Computed values

- monoclinic GeAsSe (space group C2/m, No. 12): HSE06+SOC intrinsic σ/τ at 600 K 0.00042 ×10¹⁸ per Ω m s, intrinsic σ/τ at 900 K 0.024 ×10¹⁸ per Ω m s
- orthorhombic Ba2CaBi2 intermetallic (space group Cmc21, No. 36): HSE06+SOC a-axis electrical conductivity per relaxation time σ/τ of the undoped material at 600 K 0.00066 ×10¹⁸ per Ω m s, a-axis electrical conductivity per relaxation time σ/τ of the undoped material at 900 K 0.027 ×10¹⁸ per Ω m s, undoped electrical conductivity over relaxation time along the b axis at 600 K 0.00018 ×10¹⁸ per Ω m s, undoped electrical conductivity over relaxation time along the b axis at 900 K 0.0075 ×10¹⁸ per Ω m s, undoped electrical conductivity over relaxation time along the c axis at 600 K 0.00031 ×10¹⁸ per Ω m s, undoped electrical conductivity over relaxation time along the c axis at 900 K 0.012 ×10¹⁸ per Ω m s
- SrYAgTe2Se (space group Cmcm): HSE06+SOC intrinsic σ/τ at 600 K 5.8e-06 ×10¹⁸ per Ω m s
- monoclinic AlAsS3 (space group C2/m, No. 12): HSE06+SOC intrinsic σ/τ at 900 K 0.00010 ×10¹⁸ per Ω m s
- Ca3Cu2Zn2P4 (space group P-3m1): HSE06+SOC intrinsic σ/τ at room temperature 1.2e-05 ×10¹⁸ per Ω m s
- trigonal Sb4SiTe7 (space group P-3m1, No. 164): r²SCAN+SOC (remark: The undoped crystal's own electrons and holes change the coefficient by 10 μV/K or more up to 10¹⁸ per cm³ at 300 K, up to 10¹⁹ at 600 K and up to 10²⁰ at 900 K, and the second set's often at heavier doping and lower temperature too. Those values hang on the gap, and on giving electrons and holes the same relaxation time. r2SCAN usually makes a gap too narrow. HSE06 gives these bands a gap of 0.08 eV) intrinsic σ/τ at 900 K 5.5 ×10¹⁸ per Ω m s
- orthorhombic SnGeTe2 (space group Pnma, No. 62): r²SCAN+SOC (remark: The undoped crystal's own electrons and holes change the coefficient by 10 μV/K or more up to 10¹⁸ per cm³ at 300 K, up to 10¹⁹ at 600 K and up to 10²⁰ at 900 K, and the second set's often at heavier doping and lower temperature too. Those values, of which some even have their sign reversed, hang on the gap, and on giving electrons and holes the same relaxation time. r2SCAN usually makes a gap too narrow. HSE06 gives these bands a gap of 0.47 eV) undoped electrical conductivity over relaxation time along the c axis at room temperature 0.036 ×10¹⁸ per Ω m s, undoped electrical conductivity over relaxation time along the c axis at 600 K 1.1 ×10¹⁸ per Ω m s, undoped electrical conductivity over relaxation time along the c axis at 900 K 4.0 ×10¹⁸ per Ω m s
- hexagonal samarium iridium boride (SmIr3B2) (space group P6/mmm, No. 191): HSE06 intrinsic σ/τ at room temperature 360 ×10¹⁸ per Ω m s, intrinsic σ/τ at 600 K 360 ×10¹⁸ per Ω m s, intrinsic σ/τ at 900 K 360 ×10¹⁸ per Ω m s